Simulation summary

Co_Si substitutional defect at the (110) twin boundary of MnP-type NiSi, 1.47 at/nm² of solute by RPBE (remark: not checked against measurements) => segregation energy from the same sort of site in bulk NiSi (negative if bound) at the most stable site -0.95 eV
pristine (001) facet of C54-type TiSi2, C atom (bonded to 3 H and C) of intact adsorbed EtCOOH, adsorbed at an areal density of 0.64/nm² by PBEsol ΔSCF on r2SCAN+rVV10 geometries (remark: not checked against measurements; the thin slab distorts; the surface is metastable, as it has a lower form; a bond of the surface opens) => C 1s CLS (reference: C bonded to 3 H and C in gas-phase C2H5CO2H, work function φ of the adsorbate-free surface added) -1.78 eV
antipolar orthorhombic (Pbca) Hf0.5Zr0.5O2 with Al on 12.5% of the cation sites and Ta on 12.5% of the cation sites, stress-free, one quasi-random Hf12Zr12Al4Ta4O64 cell by DFT (PBEsol) (remark: not checked against measurements) => relative energy (polar Pca2_1 phase = 0) 17.4 meV per formula unit
gaseous CClBr, name: bromochloromethylene by binary-encounter-Bethe (BEB) theory on Hartree-Fock orbitals with an ωB97M-V threshold (remark: not checked against measurements) => total electron ionization cross section at 10 eV 0.0311 Å², total electron ionization cross section at 12 eV 0.336 Å², total electron ionization cross section at 15 eV 1.36 Å², total electron ionization cross section at 20 eV 3.45 Å², total electron ionization cross section at 30 eV 6.20 Å², total electron ionization cross section at 50 eV 8.33 Å²
carbon in Fd-3m, vanadium interstitial migration, path: the lowest for long-range travel, charge 0 by HSE06 hybrid DFT => migration energy 1.91 eV
an isolated pair of neutral V and As atoms, lowest electronic state found, spin-unrestricted by scalar-relativistic r2SCAN => spin-squared expectation value ⟨S²⟩ at 1.2 Å 6.03, spin-squared expectation value ⟨S²⟩ at 1.3 Å 6.03, spin-squared expectation value ⟨S²⟩ at 1.4 Å 6.04, spin-squared expectation value ⟨S²⟩ at 1.5 Å 6.05, spin-squared expectation value ⟨S²⟩ at 1.6 Å 2.04, spin-squared expectation value ⟨S²⟩ at 1.8 Å 2.12
interstitial O at the coincidence interface of B20 CoSi(001) with bcc Ta(110), 1 solute per 1.15 nm², 6:15 surface unit cell match, twist angle 1°, Ta strain 2.7% and -3.2% by RPBE (remark: the same calculation in r2SCAN missed its lab check; an idealized interface, with no sites tried inside the Ta; the interface was relaxed in a higher electronic state; the host has moments that may be an artifact; the conductor would break within itself first) => ΔW_sep per solute atom (Rice-Wang), solute on the CoSi fracture surface, negative for embrittlement 0.85 eV
molybdenum in Im-3m, off-center H on Mo's site by r2SCAN + defect scattering theory => Δρ_0/c in the dilute limit 5.68 μΩ cm per at.%